DFT results

crystal  case  theory  remark  result
amorphous HfO2 surface at a coverage of 6.7 OH per nm²  C atom (bonded to 3 H and C) of intact adsorbed BuOH, adsorbed at an areal density of 0.84/nm²  r2SCAN+rVV10  one small patch, and a learned potential made the glass  bond distance R(C–H) 1.09 Å; internuclear distance of the carbon-carbon bond 1.52 Å; perpendicular height above the outermost heavy atom of the adsorbate-free substrate -0.7 Å
non-crystalline SiO2 carrying 4.1 Si-CH3 terminations per nm² of surface  C atom (in C5H10O2; bonded to 3 H and C; one of 3 alike) of reacted tBuCOOH (turned into C6H13O2 (with CH3 from the slab, on Si)), adsorbed at an areal density of 0.69/nm²  r2SCAN+rVV10  one small patch, and a learned potential made the glass; other products may be lower  bond distance R(C–H) 1.09 Å; internuclear distance of the carbon-carbon bond 1.53 Å; perpendicular height above the outermost heavy atom of the adsorbate-free substrate 1.7 Å
0.5 ML O(3-fold hollow)/Mo(110)-(2×1)  C atom (bonded to H, O and C, and to 2 Mo of the surface) of intact adsorbed butanal, adsorbed at an areal density of 0.89/nm²  r2SCAN+rVV10  -  bond distance R(C–H) 1.11 Å; bond distance R(C–O) 1.40 Å; internuclear distance of the carbon-carbon bond 1.51 Å; shortest C–Mo_surf bond distance 2.37 Å; length of the longest bond from carbon to surface molybdenum 2.68 Å; perpendicular height above the outermost heavy atom of the adsorbate-free substrate 0.9 Å
Ir(111), with a quarter layer of O in fcc hollows (2×2)  C atom (in C2H5; bonded to 2 H and C, and to O of the surface) of reacted AlEt3 (split into C4H10Al (on Ir and O) and C2H5 (on O)), coverage 0.98 per nm²  r2SCAN+rVV10  other products may be lower  bond distance R(C–H) 1.10 Å; internuclear distance of the carbon-carbon bond 1.51 Å; adsorbate–surface C–O bond length 1.43 Å; perpendicular height above the outermost heavy atom of the adsorbate-free substrate 1.9 Å
Ru(0001), with a quarter layer of O in hcp hollows (2×2)  C atom (bonded to 2 H and 2 C) of intact adsorbed Si(nPr)Cl3, coverage 0.99 per nm²  r2SCAN+rVV10  at best metastable, as a reacted form is lower  bond distance R(C–H) 1.09 Å; d_min(C–C) 1.52 Å; d_max(C–C) 1.53 Å; perpendicular height above the outermost heavy atom of the adsorbate-free substrate 2.5 Å
bare Si(100) slab with p(2×2) dimer buckling  C atom (bonded to 3 H and C; one of 2 alike) of intact adsorbed iPrOH, adsorbed at an areal density of 0.85/nm²  r2SCAN+rVV10  -  bond distance R(C–H) 1.09 Å; internuclear distance of the carbon-carbon bond 1.50 Å; perpendicular height above the outermost heavy atom of the adsorbate-free substrate 2.5 Å
bare (010) surface of NiSi (space group Pnma, b < a and b < c)  C atom (bonded to 2 H, C and S) of intact adsorbed EtSH, adsorbed at an areal density of 0.89/nm²  r2SCAN+rVV10  the thin slab distorts; the surface is metastable, as it has a lower form; at best metastable, as a reacted form is lower  bond distance R(C–H) 1.09 Å; internuclear distance of the carbon-carbon bond 1.51 Å; bond distance R(C–S) 1.83 Å; perpendicular height above the outermost heavy atom of the adsorbate-free substrate 3.5 Å
bare (0001) surface of α-Al2O3  C atom (in C4H12NSi; bonded to 3 H and N; one of 2 alike) of reacted SiMe2(NMe2)2 (split into C4H12NSi (on Al and O) and C2H6N (on Al)), adsorbed at an areal density of 0.73/nm²  r2SCAN+rVV10  other products may be lower  bond distance R(C–H) 1.09 Å; bond distance R(C–N) 1.49 Å; perpendicular height above the outermost heavy atom of the adsorbate-free substrate 2.7 Å
gaseous tris(N,N'-diisopropylformamidinato)yttrium (Y(iPr-fmd)3)  C atom (bonded to H, N and 2 C; one of 6 alike), one molecule in free space  r2SCAN+rVV10  -  bond distance R(C–H) 1.10 Å; bond distance R(C–N) 1.45 Å; d_min(C–C) 1.52 Å; d_max(C–C) 1.53 Å
bare W(110) slab  C atom (bonded to 3 H and N; one of 2 alike) of intact adsorbed 1,3-dimethylimidazol-2-ylidene, adsorbed at an areal density of 0.88/nm²  r2SCAN+rVV10  -  bond distance R(C–H) 1.09 Å; bond distance R(C–N) 1.46 Å; perpendicular height above the outermost heavy atom of the adsorbate-free substrate 3.2 Å